Calculated properties

We ran r2SCAN on HSE06 geometries on the Si-vacancy pair (Si(Al)–V(Al)) in alpha-aluminum oxide (charge -1, spin 1/2, about C1 symmetry, nucleus: Al with 6 O at 1.83 to 1.97 Å, 1.87 Å from the atom with the most spin) (remark: the isotropic part lacks core polarization) and found that its isotropic ²⁷Al HFCC is -22.5 MHz and its ²⁷Al dipolar hyperfine coupling b (A∥ = a_iso + 2b) is 1.02 MHz. When the vacancy-vacancy pair (V(Al)–V(N)) in w-aluminum nitride (charge +3, spin 3/2, about Cs symmetry, nucleus: Al with 4 N at 1.87 to 1.89 Å, 1.89 Å from the atom with the most spin, mean of 2 alike, the lower in isotropic coupling's size of 2 such) is calculated with hybrid DFT (HSE06) (remark: a state with opposed spins is lower; the ground state is unsure; the isotropic part lacks core polarization), the isotropic ²⁷Al HFCC is -9.28 MHz and the ²⁷Al dipolar hyperfine coupling b (A∥ = a_iso + 2b) is 0.34 MHz.